Crystal & Space group & Theory & Remark & Mixing energy relative to Mg4CuSe5 and Ca4CuSe5 in the Immm structure [meV/atom] \\
\hline
Ca3MgCuSe5 & Imm2, #44 & DFT-LDA & doubtful: it includes the strain energy of another functional's geometry & 27.06 \\